Simulation summary

## BrF2Rb (R-3m)
DFT-LDA results
calculated energy band gap: 2.75 eV

## Al5P4Sb (I-4)
DFT (PBEsol) results
calculated energy band gap: 1.28 eV

## Zn3AlGa4 (R-3m)
HISS results
calculated energy band gap: 0.00 eV

## Ga10PdSr2 (I4/mmm), (101)-oriented surface, 4.3 Å thin film
vdW-DF2 results
calculated energy band gap: 0.00 eV

## Hf5ZrC2P2 (Amm2)
HSEsol results
calculated energy band gap: 0.00 eV

## AlNi2Pt6 (C2/m)
HSE06 hybrid DFT results
calculated energy band gap: 0.00 eV

## ZrPd2In (Fm-3m), (110) surface, 4.6 Å film
PBEsol+DMFT results
calculated energy band gap: 0.00 eV
expt.: bulk ZrPd2In (Heusler, Fm-3m): band gap 0 eV (a metal, no gap)

## InMg2N, (11-20) film, slab thickness of about 8 Å, indexed in the ordered cell, In atoms nearest the surface replaced with Sc
HSE06 hybrid DFT results
calculated energy band gap: 0.00 eV

## Mo2SSeTe2, sheet
HSE06 hybrid DFT results
calculated energy band gap: 1.80 eV

## MgPb2Se5Sn2 (Imm2), (100)-oriented surface, 8.3 Å thin film
LAK results
calculated energy band gap: 1.31 eV

## Ni2Ti (P6_3/mmc), (10-10)-oriented surface, 8.1 Å thin film
DFT (PBEsol) results
calculated energy band gap: 0.00 eV

## HgVO3 (P-1)
DFT-LDA results
calculated energy band gap: 1.95 eV

## CsAcS2 (R-3m), (11-20) surface, 8.9 Å film
r2SCAN meta-GGA results
calculated energy band gap: 2.88 eV

## Cl3FRb2V (Immm), (100)-oriented surface, 8.4 Å thin film
HISS results
remark: not the ground state; doubtful: the run may have ended in a false, metastable or unconverged electronic or spin state
calculated energy band gap: 0.00 eV

## OZr2 (P4_2/mnm), (001)-oriented surface, 4.9 Å thin film
vdW-DF3-opt2 results
calculated energy band gap: 0.00 eV

## GeInO3 (P-31m), (10-10)-oriented surface, 13.9 Å thin film
HSE06 hybrid DFT results
calculated energy band gap: 2.53 eV

## Mg8Bi (I4/mmm), (100) surface, 14.6 Å film
HSE06 hybrid DFT results
calculated energy band gap: 0.00 eV

## HfSi2Ta2Ti (Fmm2)
optB88-vdW results
calculated energy band gap: 0.00 eV

## Ge2LaPd4 (P4_2/mnm), (001)-oriented surface, 7.9 Å thin film
HSE06 hybrid DFT results
calculated energy band gap: 0.00 eV

## CdSb2Sn, (110) film, thickness ~14 Å, As replacing the outermost Sb atoms
HSEsol results
calculated energy band gap: 0.65 eV

## GeLaNi2Sb (P4/nmm)
HSE06 hybrid DFT results
calculated energy band gap: 0.00 eV

## KScSe2 (R3m), (11-20)-oriented surface, 13.8 Å thin film
HSE12s results
calculated energy band gap: 2.51 eV

## PS2Ti2 (R-3m)
HISS results
calculated energy band gap: 0.00 eV

## SrBaCaNSb (Pmmm)
vdW-DF2 results
calculated energy band gap: 0.00 eV